crystal & space group & functional & remark & Pugh ratio (K/G) & longitudinal sound velocity [km s⁻¹] & shear wave velocity [km s⁻¹] & mean acoustic wave velocity [km s⁻¹] & Debye temperature θ$_{D}$ [K] & theoretical minimum κ$_{L}$ [W m-1 K-1] \\
\hline
tetragonal IrS$_{2}$Y$_{3}$ & I4/mmm & r2SCAN meta-GGA & metallic, and in good metals electrons carry most of the heat & 1.96 & 4.82 & 2.65 & 2.96 & 313 & 0.71 \\
monoclinic BaGeMgS$_{4}$ & P2$_{1}$/m & r2SCAN+rVV10 & - & 1.82 & 4.30 & 2.42 & 2.70 & 278 & 0.61 \\
Tb(OH)2Cl & P21/m & r2SCAN meta-GGA & - & 1.93 & 4.03 & 2.23 & 2.48 & 324 & 0.90 \\
cubic Ge$_{4}$Mn$_{4}$Sr$_{3}$ & I-43m & r2SCAN meta-GGA & metallic, and in good metals electrons carry most of the heat & 1.48 & 4.38 & 2.61 & 2.89 & 304 & 0.67 \\
MnCo2Ga3 & P4/mmm & r2SCAN meta-GGA & metallic, and in good metals electrons carry most of the heat & 2.02 & 5.02 & 2.74 & 3.06 & 393 & 1.1 \\
Sc2ZnN & Cmcm & r2SCAN meta-GGA & metallic, and in good metals electrons carry most of the heat & 2.00 & 6.39 & 3.50 & 3.90 & 471 & 1.2 \\
Ca2MgIn8 & P4/mmm & r2SCAN meta-GGA & metallic, and in good metals electrons carry most of the heat & 2.45 & 3.25 & 1.67 & 1.87 & 188 & 0.42 \\
2H-MoSeS & P63mc & r2SCAN+rVV10 & - & 1.45 & 4.20 & 2.52 & 2.78 & 309 & 0.71 \\